MnV2Se4 in C2/m, at 600 K by r²SCAN -> median free path (heat carriers) 9.3 nm, median speed (heat carriers) 2.4 km/s, median lifetime (heat carriers) 3.9 ps
YAM (YAM), at 300 K by r²SCAN -> median free path (heat carriers) 29 nm, median speed (heat carriers) 3.4 km/s, median lifetime (heat carriers) 8.0 ps
MgAl2TeSe3 in P1, no. 1, at 600 K by r2SCAN+rVV10 -> median free path (heat carriers) 42 nm, median speed (heat carriers) 2.2 km/s, median lifetime (heat carriers) 17 ps
Li2HgGeSe4 in I-42m, at 300 K by r2SCAN+rVV10 -> median free path (heat carriers) 12 nm, median speed (heat carriers) 1.4 km/s, median lifetime (heat carriers) 11 ps
molybdenum sulfide selenide (MoSeS) in P-6m2, no. 187, at 600 K by r2SCAN+rVV10 -> median free path (heat carriers) 68 nm, median speed (heat carriers) 3.3 km/s, median lifetime (heat carriers) 16 ps
InCrTeO6 in P-31c, no. 163, at 600 K by r2SCAN+U -> median free path (heat carriers) 35 nm, median speed (heat carriers) 3.4 km/s, median lifetime (heat carriers) 9.9 ps
K2MnS2 in Ibam, no. 72, at 300 K by r2SCAN+rVV10 -> median free path (heat carriers) 14 nm, median speed (heat carriers) 2.1 km/s, median lifetime (heat carriers) 5.4 ps